Computed values

Task: estimate the r2SCAN+SOC result for the hexagonal AsFrZn (11-20) surface in P-6m2, no. 187 (6.4 Å film) (remark: doubtful: it includes the strain energy of another functional's geometry).
Answer: surface energy σ 0.32 J/m^2

Task: estimate the MS0 result for the (100) surface of ScIn2AlN4 in I-4 (12.0 Å film).
Answer: ionization energy 5.21 eV

Task: estimate the r2SCAN+SOC result for the orthorhombic Mo<sub>5</sub>NbW<sub>6</sub> (001) surface in Immm, no. 71 (13.4 Å film) (remark: doubtful).
Answer: N(E) within ~0.2 eV of E<sub>F</sub> 0.601 states/eV per atom

Task: estimate the r²SCAN result for monoclinic Al<sub>2</sub>In<sub>3</sub>P<sub>5</sub> in C2, no. 5.
Answer: formation energy per atom -0.52 eV/atom

Q: What does GGA-PBEsol give for the tetragonal As<sub>2</sub>CoLaNi (100) surface in I-4m2, no. 119 (8.1 Å film)?
A: The surface energy σ is 1.20 J/m^2.

Q: What does GGA-PBEsol give for orthorhombic CaO<sub>4</sub>Te in Pbcn, no. 60?
A: The calculated max. energy gap near E<sub>F</sub> is 2.492 eV and the calculated occupied-unoccupied gap is 2.492 eV.

Q: What does GGA-PBEsol give for monoclinic MoTa<sub>3</sub>W<sub>2</sub> in P2/m, no. 10?
A: The elastic Debye temperature θ<sub>D</sub> is 306.3 K.

Task: estimate the TM result for the orthorhombic Ir<sub>2</sub>Ti (010) surface in Cmmm, no. 65 (11.8 Å film).
Answer: WF 5.03 eV

Q: What does r²SCAN give for an Al dopant on a Si site in tetragonal CoPdSi in P4/nmm, no. 129 (1 in 8)?
A: The length of lattice vector a is 3.514 Å, the lattice parameter c is 6.159 Å, the avg. dopant–NN distance (9 neighbors) is 2.491 Å and the relative change in volume per atom is 1.154 %.

Q: What does GGA-PBEsol give for neutral interstitial Ag in γ-Ag<sub>9</sub>In<sub>4</sub> (52-atom cell) (remark: doubtful)?
A: The N(E) within ~0.4 eV of E<sub>F</sub> is 0.246 states/eV per atom.

Task: estimate the r2SCAN+SOC result for a Re dopant on a Mo site (6-fold site) in monoclinic Ge<sub>3</sub>Mo<sub>5</sub> in C2/c, no. 15 (1 in 20).
Answer: N(E) within ~0.4 eV of E<sub>F</sub> 0.670 states/eV per atom

Task: estimate the HISS result for the trigonal Ba<sub>6</sub>Pd<sub>2</sub>Zn (11-20) surface in P-31m, no. 162 (15.7 Å film).
Answer: calculated band gap 0.00 eV